GGA-PBEsol run on Ag2GaAlO4 in C2/m, at 20 GPa finished: electron effective mass = 0.28 m_e
r²SCAN+rVV10 run on AlY₂ScO₆ in P6̄m2 finished: electron effective mass = 0.88 m_e
PBE+D3(BJ) run on ordered W₀.₂₅Mo₀.₇₅S₁.₂₅Se₀.₇₅ in Cm, +2.4% biaxial (100) strain at constant perpendicular cell length finished: electron effective mass = 0.56 m_e
PBEsol+D3(BJ) run on Al₅InN₆ in Cm, -1.5% axial strain in the [100] direction finished: electron effective mass = 0.31 m_e
PBE+D4 run on ordered Ga₀.₅Al₀.₅P₀.₂₅As₀.₇₅ in Cm finished: electron effective mass = 0.09 m_e
GLLB-SC run on Ti₂HfSiO₈ in Pm, +1.5% axial strain in the [010] direction finished: electron effective mass = 1.60 m_e
AM05 run on ordered Cd₀.₁₂₅Zn₀.₈₇₅O in Amm2, constrained to the MgZn₇O₈ lattice finished: electron effective mass = 0.13 m_e
revPBE+D3(BJ) run on orthorhombic SiS₂, pressurized to 8 GPa finished: electron effective mass = 0.52 m_e
GLLB-SC run on ordered Mo₀.₅W₀.₅O₃ in P4mm, -2.4% axial strain in the [110] direction (remark: doubtful: the cells may differ in a second way, such as a distortion that only some of them made, so their differences needn't come from the stated change) finished: electron effective mass = 0.38 m_e
GGA-PBEsol run on V₂ZnO₆ in C2, +2.25% biaxial (001) strain at constant perpendicular cell length (remark: doubtful: the k-points may have missed a band edge, or a crossing of bands) finished: electron effective mass = 4.06 m_e
BLYP run on Mg₃PbS₄ in R3m, pressurized to 3 GPa finished: electron effective mass = 0.81 m_e
TPSS run on TiSnBa₂O₆ in P4/mmm (remark: doubtful) finished: electron effective mass = 0.41 m_e